Calculated properties

At the r2SCAN-D4/SMD//B3LYP-D4 level, the wet-etch reaction in which aqueous F⁻ breaks the Si-Si bond of silicon modeled as a Si(SiH₃)(OH)₂-SiH₃ cluster (6 extra explicit H2O, [etchant] = 1 M, associative pathway) (remark: this method missed its lab check) shows a ΔG_RC relative to isolated reactants (T = 25 °C) of -4.8 kJ/mol, a ΔG‡(TS1) vs. separated reactants (Si–F formation, 25 °C) of 30.9 kJ/mol, a free energy of intermediate 1 (adduct) at 25 °C with respect to the separated reactants of 14.9 kJ/mol, a free energy of the second transition state (Si–Si bond breaking) with respect to the isolated reactants at 25 °C of 36.9 kJ/mol, a relative Gibbs energy ΔG of INT2 (bond cleaved, incoming group bound to the central atom, 25 °C, separated reactants as zero) of 13.7 kJ/mol and a ΔG(separated reactants → H-transfer TS3) at 25 °C of 8.6 kJ/mol.
At the DD-r2SCAN level, the complex formed by O substituting for N and a missing N atom in wurtzite gallium mononitride (P6₃mc) (M_tot = 0 μ_B at q = +2, M_tot = 1 μ_B at q = +1, metastable state at q = +2) (remark: the pair isn't bound at some charges) shows a configuration-coordinate difference ΔQ between the q = +2 and q = +1 equilibrium geometries of 2.83 amu^½ Å and a maximum displacement of any atom between the q = +2 and q = +1 geometries of 0.18 Å.
At the harmonic transition-state theory on rev-vdW-DF2 level, cleavage of iodine from surface-bound AlH₂I, with AlH₂ and I both staying adsorbed, on NiAl(100) terminated by aluminum (remark: this method missed its lab check on barriers) shows a log10 of the forward rate constant in s⁻¹ at 200 °C of 11.8, a log10 of the forward rate constant in s⁻¹ at 300 °C of 11.9, a log10 of the forward rate constant in s⁻¹ at 400 °C of 12.0, a log10 of the reverse rate coefficient in s⁻¹ per surface site at 300 °C, for unit coverages of the reacting species of 8.5 and a log10 of the reactive sticking coefficient at 300 °C of 0.0.
At the LAK on r2SCAN geometries level, an O atom (bonded to 4 In; 2.65 Å from the defect) at interstitial H (charge +1; as a hydroxyl; nearest metals In at 2.4 Å, In at 2.6 Å, In at 2.7 Å, In at 2.9 Å and In at 3.0 Å) in non-crystalline In₂O₃ (remark: such values missed their lab check; a learned potential made the glass) shows a ¹⁷O quadrupolar coupling constant C_Q of -1.98 MHz.
At the DFT-r2SCAN level, a Ga atom (bonded to 4 O; to 5 O without the defect; 3.40 Å from the defect) at interstitial H (charge -1; as a hydroxyl; nearest metals Ga at 2.4 Å, Ga at 2.6 Å, In at 2.7 Å, Ga at 2.9 Å and In at 2.9 Å) in amorphous indium gallium oxide with an atomic In:Ga ratio of 1:2 (remark: such values missed their lab check; a learned potential made the glass; metals trap two of the electrons, and in HSE06 such forms are almost never as stable as charge +1; includes a lasting rearrangement of the glass) shows a C_Q (e²qQ/h) of ⁷¹Ga of 19.9 MHz and a quadrupole asymmetry parameter η of 0.60.
At the DFT-r2SCAN level, an In atom (with a share of the trapped electrons; neighbours O at 2.10, 2.13, 2.17 and 2.22 Å; nearest metal Zn at 2.98 Å; 1.97 Å from the defect) at an O vacancy (charge 0; the missing O was bonded to 3 In and 1 Zn; nearest metals In at 2.0 Å, In at 2.2 Å, In at 2.5 Å, Zn at 3.3 Å and In at 3.5 Å) in amorphous indium zinc oxide with an atomic In:Zn ratio of 5:1 (remark: such values missed their lab check, which had only other elements; a learned potential made the glass; it may ionize in a larger cell) shows a QCC C_Q for In-115 of 193 MHz and a quadrupole asymmetry parameter η of 0.12.
According to LC-ωPBE-D3(BJ)/SMD//B3LYP-D4, the aqueous cleavage of the Al-N bond of AlCl2(H2O)-NH2 (a cluster model of AlN) by HF (3 further explicit waters, etchant at 1 mol/L, a path on which the metal first binds the new group) (remark: this method missed its lab check; includes the metal's uptake of water; the metal may hold too few waters) has a ΔG_RC relative to isolated reactants (T = 25 °C) of -17.6 kJ/mol, a ΔG‡(TS1) vs. separated reactants (Al–F formation, 25 °C) of 37.4 kJ/mol, a Gibbs free energy of the intermediate (bond intact, new non-water ligand on the metal) relative to the separated reactants at 25 °C of -38.8 kJ/mol, a G_rel of transition state 2 (H transfer and Al–N bond rupture, 25 °C, zero at the isolated reactants) of 18.7 kJ/mol and a ΔG of the product complex vs. separated reactants (25 °C) of -41.2 kJ/mol.
According to DFT-HSE06, the complex formed by F substituting for C and Ga substituting for Si in 4H-carborundum (4H polytype, charge +1, spin 1/2, on the hexagonal site of Si and the quasi-cubic site of C, about C1 symmetry, nucleus: Ga with 3 C at 1.94 to 1.95 Å, part of the defect, 3.44 Å from the atom with the most spin) (remark: this charge is never the stable one) has an e²qQ/h for ⁶⁹Ga of 110 MHz, a η of 0.03, an atomic spin population (Voronoi partitioning) of 0.059 electrons, a net s-electron spin within the atom's projector augmented-wave sphere of 0.003 electrons, a PAW-sphere p spin population of the atom of 0.030 electrons and a d-projected spin magnetization within the atom's PAW sphere of 0.001 electrons.
According to r2SCAN+rVV10, Al-doped tetragonal ZrO₂ (P42/nmc) with 12.5% cation-site substitution, 3.12% of O sites vacant for charge compensation, and clustered dopants on neighbouring sites (Zr₂₈Al₄O₆₂ periodic cell, no epitaxial constraint, relaxed lattice) (remark: not checked against measurements) has an ε_∞ (mean) of 4.80.
According to RPBE//rev-vdW-DF2, SiH₂I₂/Si-terminated Mo₃Si(110) with an F precoverage of 14.8 nm⁻² (periodic surface cell of 1.35 square nanometres) (remark: the same calculation in rev-vdW-DF2 missed its lab check on clean surfaces; the surface itself rearranges; the layer rearranges into a lower form than its reference; an adsorbed state may be short-lived; it may split as it lands; may include a further rebuilding of the surface; it binds differently on the clean surface) has a change in adsorption energy relative to the clean surface (positive = weaker binding) of 1.15 eV.
At the PBEsol ΔSCF on r2SCAN+rVV10 geometries level, a C atom (bonded to 3 H and Al; one of 2 alike) of intact adsorbed AlMe2Cl on F–Si(100)(2×1) with one Si–F bond per dimer atom (adsorbed at a surface density of 0.85 × 10¹⁴ per cm²) (remark: its lab check passed, but had no case like this; at best metastable, as a reacted form is lower) shows an E_B(C 1s) (adsorbate-free surface E_vac = 0, calibrated to one experimental line) of 289.14 eV.
According to rev-vdW-DF2//r2SCAN+rVV10, the etch step (*O)2SiF2 + CF3(g) → (*O)SiF2(CF3) + *O• (CF3• breaking the Si-O back bond, from the Si side) on low quartz SiO₂(0001) with 9.7 F per square nanometre (in-plane supercell area: 1.44 nm2) (remark: not checked against measurements) has an E_ads before reaction (negative = bound) of -0.12 eV and a reaction energy referenced to the separated reactants of 2.42 eV.
According to ωB97M-V/SMD//B3LYP-D4, the aqueous cleavage of the Si-N bond of Si(SiH3)3-NHSiH3 (a cluster model of silicon-rich nitride) by F⁻ (3 extra explicit H2O, [etchant] = 1 M, associative pathway) (remark: this method missed its lab check; the change with temperature is unreliable; the vibrations don't confirm a saddle; ωB97M-V's Si-N barriers are far below those from measured etch rates) has a Gibbs free energy barrier at 80 °C (largest rise from the reactants or any preceding minimum) of 85.3 kJ/mol and a log10(k_Eyring/s⁻¹) per bond at 80 °C with 1 mol/L etchant of 0.3.
At the LC-ωPBE-D3(BJ)/SMD//B3LYP-D4 level, nucleophilic cleavage of the Si–Br bond in SiH₂(SiH₃)–Br (a cluster model for Si following a halogen etch) by the F⁻ anion in aqueous media (3 extra explicit H2O, [etchant] = 1 M, associative pathway) (remark: this method missed its lab check; no saddle was found, so a constrained structure stands in for it) shows a relative free energy of TS2 at 25 °C (Si-Br cleavage, separated reactants taken as zero) of -21.4 kJ/mol.
At the RPBE on rescaled r2SCAN geometries level, Ar trapped at a vacancy in W (Im-3m) (remark: not checked against measurements; the small cell strains the interstitial, raising its energy) shows a log10 of the vacancy concentration per host atom required to trap 50% of the Ar at 100 °C of -117.9, a log10 of the vacancy concentration per host atom required to trap 50% of the Ar at 400 °C of -65.6 and a log10 of the vacancy concentration per host atom required to trap 50% of the Ar at 800 °C of -41.4.
According to DD-r2SCAN, Sn on Zr's site in monoclinic ZrO2 (P21/c) (net spin 1 μB at charge -1 and 0 μB at charge -2) (remark: one charge is never the lowest (negative U); from an extrapolated curve; such barriers missed their lab check, and real ones can be far lower) has a classical electron trapping barrier from configuration-coordinate potential energy curves, defect charge -1 before capture of 0.03 eV.
At the DFT-r2SCAN level, an O atom (bonded to 1 In and 2 Ga; 2.88 Å from the defect) at an O vacancy (charge 0; the missing O was bonded to 2 In and 1 Ga; nearest metals Ga at 1.6 Å, In at 1.8 Å, In at 2.5 Å, In at 3.3 Å and In at 3.5 Å) in amorphous In-Ga-Zn-O (In:Ga:Zn = 4:1:1) (remark: not checked against measurements; a learned potential made the glass; with the core hole its sign may differ) shows a ΔE_B(O 1s, initial state) with respect to the pristine-film O average of 0.04 eV and an O 1s BE shift (initial state only, same atom, defective minus pristine) of -0.03 eV.
At the BEEF-vdW on rescaled rev-vdW-DF2 geometries level, subsurface C interstitial in Ti(0001) (C coverage of 1.9 atoms/nm², most favorable site at most 2.15 Å beneath the surface) (remark: the same calculation in rev-vdW-DF2 missed its lab check on pure metals; magnetic, but relaxed without spin) shows a reaction energy for CH₄(g) → C(absorbed) + 2 H₂(g) (negative if exothermic) of -0.12 eV and an E − E(C on surface) of -0.69 eV.
According to B2GP-PLYP-D3(BJ)//ωB97X-D3(BJ), the gas-phase dissociative ionization e⁻ + Hf(vinyl)(NMe2)3 → Hf(vinyl)(NMe2)2 + NMe2⁺ (rearranged) + 2 e⁻ (remark: not checked against measurements) has a 0 K thermochemical threshold energy of 10.01 eV.
At the DFT-PBEsol level, the band of the umbrella of CH3 bonded to Pt (the lower in wavenumber of 2 such; 2 modes per cell) at the reacting site after the step Pt(MeCp)Me3 → C9H15Pt* + H* (Pt(MeCp)Me3 dissociates at a C-H bond of the ring's methyl) on Ru(0001) covered by a quarter monolayer of hcp-hollow O in a (2×2) structure (slab model with a cell area of 1.0 nm²) (remark: not checked against measurements; the product may have lower forms) shows an I_IR per cell (E ⊥ surface) of 2.9 km/mol.
At the HSE06 on r2SCAN geometries level, a Ga atom (bonded to 5 O; 3.27 Å from the defect) at an O vacancy holding two H (charge 0; as two H on metals; the missing O was bonded to 3 Ga; nearest metals Ga at 1.9 Å, Ga at 2.2 Å, Ga at 2.6 Å, Ga at 2.7 Å and Ga at 2.9 Å) in amorphous Ga2O3 (remark: such values missed their lab check; a learned potential made the glass) shows a C_Q (e²qQ/h) of ⁷¹Ga of 12.1 MHz.
According to ωB97X-D3(BJ), the Rh(CH₂CHCH₂)₃ + TiCl₄ → Rh(CH₂CHCH₂)₂Cl + Ti(CH₂CHCH₂)Cl₃ ligand-exchange transition state in the gas phase (S = 0 pathway, step 2 of 2) has an imaginary frequency magnitude of 65 cm⁻¹ and a q_Hirshfeld (first reactant fragment) of 0.36 e.
At the transition-state theory on rev-vdW-DF2//r2SCAN+rVV10 level, the etch step (*NH)(*O)Si(OH)2 + H2O(g) → (*O)Si(OH)3 + *NH2 (H2O breaking the Si-N back bond; once the site has reacted with 1 H2O) on amorphous Si₂N₂O with surface concentrations [NH₂] = 1.7 nm⁻², [OH] = 3.4 nm⁻² and [NH] = 3.4 nm⁻² (reacting Si initially has nearest neighbors O at 1.62, 1.63 and 1.66 Å and N at 1.71 Å and loses its bond to the one at 1.71 Å, 1.18 nm² cell) (remark: r2SCAN+rVV10 missed its lab check on barriers; its edge-sharing tetrahedra may be unusually reactive; one patch of a glass that a learned potential made; one site of one small amorphous model; the surface is metastable, as it has a lower form) shows a log₁₀ of the barrier-crossing rate (s⁻¹ per free site) from the gas phase at 250 °C and 1 Torr of -10.4, a log₁₀ of the barrier-crossing rate (s⁻¹ per free site) from the gas phase at 600 °C and 1 Torr of -5.4, a base-10 logarithm of the first-order rate constant in s⁻¹ for reaction of the adsorbed reactant at 25 °C of -20.5, a base-10 logarithm of the first-order rate constant in s⁻¹ for reaction of the adsorbed reactant at 250 °C of -6.5 and a base-10 logarithm of the first-order rate constant in s⁻¹ for reaction of the adsorbed reactant at 600 °C of 1.0.
At the r2SCAN+rVV10 level, a neutral As atom on Si's site in clean Si(001)-2×1, strained by +1.5% in its plane (2.44 nm² cell) (remark: a carrier lies partly on the slab's underside; the reference's carrier lies at the surface, so it depends on that one's depth) shows a mean length of the As atom's bonds to the host (in the top atomic layer) of 2.43 Å, a mean length of the As atom's bonds to the host (in the second atomic layer) of 2.45 Å, a mean length of the As atom's bonds to the host (in the third atomic layer (between the dimer rows)) of 2.47 Å, a mean length of the As atom's bonds to the host (in the third atomic layer (under a dimer row)) of 2.42 Å, a mean length of the As atom's bonds to the host (in the fourth atomic layer (between the dimer rows)) of 2.47 Å and a mean length of the As atom's bonds to the host (in the fourth atomic layer (under a dimer row)) of 2.42 Å.
At the PBE0-D3(BJ)/SMD//B3LYP-D4 with 12 explicit outer waters level, the aqueous equilibrium [As(C₂H₄NO₂)(OH)₅]⁻ + C₂H₅NO₂ ⇌ [AsO(C₂H₄NO₂)₂(OH)₂]⁻ + 2 H₂O (ligand, in any protonation state: glycinate) (remark: not checked against measurements, and ωB97M-V/SMD's mean absolute error on binding constants is 2.5 log units) shows a common logarithm of the reaction equilibrium constant at 25 °C of -4.8.
According to PBEsol on rescaled r2SCAN geometries, a free-standing 0.72 nm thick (110) film of ScAl (Pm-3m) (3 atomic layers, 300 K, current along [001]) (remark: not checked against measurements) has a ballistic Landauer conductance per width of 6.43 G₀/nm, a specific ballistic conductance G_b/A of 0.702 ×10¹⁵ S/m², a specific ballistic conductance (G/A) divided by its bulk value of 1.89 and a (σ/τ)/(σ/τ)_bulk at equal constant τ of 1.40.
At the rev-vdW-DF2 level, an ordered monolayer of the thiol C11H25NS (R-SH → RS* + H*, R = 11-aminoundecyl, H* on a surface anion) on pristine (101̄0) face of AlN (remark: not checked against measurements; a small difference, which magnifies errors) shows a reaction energy per additional molecule as coverage goes from 2.59 to 3.24 nm⁻² (negative if favourable) of -3.9 eV and a reaction energy per additional molecule as coverage goes from 3.24 to 4.32 nm⁻² (negative if favourable) of -3.9 eV.
At the DFT-r2SCAN level, an In atom (bonded to 6 O at 2.05 to 2.22 Å) in amorphous In-Ga-Zn-O (In:Ga:Zn = 2:1:3) (non-defective cell, melt-quench realization 7) (remark: such values missed their lab check, which had only other elements; a learned potential made the glass) shows a QCC C_Q for In-115 of -158 MHz and a quadrupole asymmetry parameter η of 0.56.
According to RPBE, the Si-decorated Σ9 (114)[11̄0] symmetric tilt grain boundary in fcc Cu (0.92 at/nm² of solute) (remark: the same calculation in r2SCAN missed its lab check; a lower structure may exist) has a ΔE_seg of the lowest-energy segregation site vs. the most stable bulk Cu site (negative = favourable) of -0.09 eV.
At the r2SCAN+rVV10 level, P42/nmc-phase HfO₂ whose cation sites are 6.25% Tb and whose O sites are 1.56% vacant, the vacancies compensating the dopant (0 GPa, Hf₃₀Tb₂O₆₃ quasirandom supercell, single configuration) (remark: this method missed its lab check) shows an energy referenced to the polar Pca21 structure of 40.1 meV per formula unit.
At the PBE0-D3(BJ)/SMD//B3LYP-D4 level, the aqueous reaction HF + SiH3(NH2) → SiH2F(NH2) + H2 (undissociated molecules at 1 mol/L in pure water, no explicit solvent) (remark: checked against only a few measurements; the continuum hydrates HF too weakly) shows a ΔG of reaction (25 °C) of -112.2 kJ/mol.
At the binary-encounter-Bethe (BEB) theory on G0W0 levels//ωB97X-D3(BJ) level, gaseous BF2(OH2) (name: aquadifluoroboron) (remark: not checked against measurements) shows a total cross section for ionization by electron impact at 70 eV of 6.37 Å², a total cross section for ionization by electron impact at 100 eV of 6.65 Å², a total cross section for ionization by electron impact at 200 eV of 5.88 Å², a total cross section for ionization by electron impact at 500 eV of 3.79 Å² and a total cross section for ionization by electron impact at 1000 eV of 2.39 Å².